Simulation summary

Compound	Symmetry	Case	Method	Remark	Result
AlAs	F4̄3m	struck As lattice atom, one simulation of a primary knock-on atom with 4 bonds to aluminum, 0 K cell of 144 atoms, launched with 14.3 eV roughly 3° off [111] and 68° from head-on toward a bonded neighbor, launch line passing 2.1 Å from the aluminum atom 4.2 Å ahead	RPBE on r2SCAN geometries	not checked against measurements	max. PE over trajectory frames (perfect lattice taken as zero) 11.11 eV
the reaction CH2CH2CO* + O* → CHCH2CO* + OH* on Ir(100)	-	-	harmonic transition-state theory on optB88-vdW//rev-vdW-DF2	the same calculation in rev-vdW-DF2 missed its lab check on barriers	200 °C forward rate constant per site at unit coverages, log10(k/s⁻¹) 2.6; 300 °C forward rate constant per site at unit coverages, log10(k/s⁻¹) 4.4; 400 °C forward rate constant per site at unit coverages, log10(k/s⁻¹) 5.6; log₁₀(k_−1/s⁻¹), reverse step, per site with θ = 1 for each reacting adsorbate, T = 300 °C 1.8
clean (111) surface of gold	-	C atom (in C3H9Si; bonded to 3 H and Si; one of 3 alike) of the adsorbed product of the step SiMe3(NMe2) → SiMe3* + NMe2*, coverage 0.86 × 10¹⁴ cm⁻²	RPBE ΔSCF on r2SCAN+rVV10 geometries	not checked against measurements; the real surface's full reconstruction is left out; the product may have lower forms	core-level C 1s binding-energy shift (relative to C bonded to 3 H and Si in gaseous SiMe3(NMe2), after adding the adsorbate-free surface's work function) -1.05 eV
NbOI₂-type TaOClBr monolayer, Cl/Br bridge-ordered, metals dimerized across Cl	-	in a form with the metals paired across the other halogen, from a polar start, on its own relaxed lattice	r2SCAN+rVV10	not checked against measurements; it has no polar well	relative energy vs. the polar state -8.03 meV per 8-atom cell
Rh atom dissolved interstitially in amorphous GeSe	-	averaged over cells with only the lowest-energy site of each counted	PBEsol on r2SCAN geometries	not checked against measurements; a learned potential made the glass; charge or spin leaves the guest in some cells; an electronic state is unsure	(−/+) transition level above the valence band 0.42 eV
gas-phase ion-pair formation e⁻ + WCl5(OSiMe3) → WCl5⁻ + OSiMe3⁺ (rearranged) + e⁻	-	-	PBE0-D3(BJ)//ωB97X-D3(BJ)	not checked against measurements	thermochemical threshold Eth(0 K) 6.24 eV
As_Si–H near the interface of HfO₂/SiO₂ on Si₀.₇₅Ge₀.₂₅(001) biaxially strained to Si	-	3.1 Å into the Si₀.₇₅Ge₀.₂₅ from interface 1, its upper (001) face against SiO₂	HSE06 hybrid DFT	one site in one model; not checked against measurements	binding energy of H relative to a free H atom (positive if bound), charge state +1 before and after binding 0.83 eV
H-terminated Si(111) (one H per top Si atom) with 6.9 H per nm² additionally adsorbed	-	reaction 1/2 H2(g) → H(surface), cell area 1.15 nm²	RPBE//r2SCAN+rVV10	r2SCAN+rVV10 missed its lab check on metals; a rebuilt layer, which a real surface needn't reach	average ΔE of reaction over the coverage range from 5.2 per nm² to the present coverage 0.30 eV
SiH₃N(CH₃)₂* → SiH₂N(CH₃)₂* + H* on Si-terminated C54-TiSi₂(111) with 10.3 Cl/nm² preadsorbed	-	A = 1.36 nm²	optB88-vdW//rev-vdW-DF2	the same calculation in rev-vdW-DF2 missed its lab check on clean surfaces' barriers; the layer has a lower arrangement that the search missed; the surface itself rearranges; counts from the reactant's rearranged layer; the top may be too high, as its layer is in a higher form than the reactant's; may include a further rebuilding of the surface	ETS relative to the gas-phase reactant 1.09 eV
H-decorated V_O near the interface between the (001) face of monoclinic HfO₂ and amorphous SiO₂	-	defect depth 0.2 Å from interface 1, host m-HfO₂	HISS	one site in one model; a metastable level in HSE06; the passivant doesn't stay bonded at the defect; includes a wider rearrangement of the stack; its depth differs with its charge; the same calculation in HSE06 missed its lab check	Et − EV (+3/+2, m-HfO₂) 5.37 eV
reaction Al(CH3CH(CH2)CH3)3* → Al(CH3CH(CH2)CH3)2* + CH3CH(CH2)CH3* on Al-terminated RuAl(100) precovered with 1.9 (EtCp) per nm²	-	A = 1.61 nm²	r2SCAN+rVV10//rev-vdW-DF2	the same calculation in rev-vdW-DF2 missed its lab check on clean surfaces' barriers; the layer rearranges into a lower form than its reference; counts from the reactant's rearranged layer; the top may be too high, as its layer is in a higher form than the reactant's; the search may have missed a lower arrangement of the layer	transition-state energy relative to the adsorbed reactant 1.14 eV
hydrogen-terminated germanium (111) with one Ge-H bond per top-layer atom	-	etch step (*Ge)SiHF2 + HF(g) + H2O(g) → *GeH + H2O(g) + SiHF3(g) (HF breaking the last Si-Ge back bond, with H2O as the proton's relay), in-plane cell area of 1.25 nm²	r2SCAN+rVV10	its k-points omit Γ, so the gap may be too wide	E_HOMO − E_vac of the slab before reaction -4.89 eV; vacuum-referenced lowest unoccupied eigenvalue of the slab prior to the step -3.41 eV
breaking of the Hf-O bond in a cluster model of HfO₂, Hf(OH)₃-OHf(OH)₃, on reaction with HF in the aqueous phase	-	alternative path (not the lowest found) with the incoming ligand adding to the metal first, 4 extra explicit waters, 1 M etchant	PBE0-D3(BJ)/SMD//B3LYP-D4	this method missed its lab check; the metal has fewer neighbors than in many solids, so may react far more easily than its film; the metal may hold too few waters; ωB97M-V's barriers on metals are below measured ones; forms with a further bridge, which can be much lower, were left out	activation free energy at 25 °C (largest rise from the reactants or any earlier minimum) 59.7 kJ mol⁻¹
product complex of the gas-phase protolysis W((CH3)3CN)2(N(CH3)2)2 + CH3OH → W((CH3)3CN)2(N(CH3)2)(CH3O) + HN(CH3)2	-	S = 0	ωB97X-D3(BJ)	-	entropy relative to the separated reactants at 298 K and 1 bar -187.3 J/(mol K); q_Hirshfeld (first reactant fragment) 0.09 e
amorphous InGaZnO_x (In/Ga/Zn molar ratio 3/1/1)	-	In atom (bonded to 5 O; 3.88 Å from the defect) at an O vacancy (charge +2; the missing O was bonded to 1 In, 1 Ga and 1 Zn; nearest metals In at 2.1 Å, Ga at 2.1 Å, Zn at 2.4 Å, In at 3.2 Å and Ga at 3.3 Å)	HSE06 on r2SCAN geometries	such values missed their lab check, which had only other elements; a learned potential made the glass; the sign means little, as η is near 1	quadrupole coupling constant C_Q of ¹¹⁵In -211 MHz
H-terminated InN(0001̄) apart from the reaction site	-	reaction C2H5* + H* → C2H6(g) (recombinative desorption) at two neighbouring top atoms (N-C2H5 and N-H), 0.75 ML H coverage, 1.30 nm² surface cell	transition-state theory on rev-vdW-DF2//r2SCAN+rVV10	r2SCAN+rVV10 missed its lab check on barriers; a spin crossing wasn't calculated; its electronic state is in doubt	log₁₀ of the first-order rate constant for barrier crossing at 400 °C, in s⁻¹ -11.6; log₁₀ of the first-order rate constant for barrier crossing at 550 °C, in s⁻¹ -6.6; log₁₀ of the first-order rate constant for barrier crossing at 700 °C, in s⁻¹ -3.1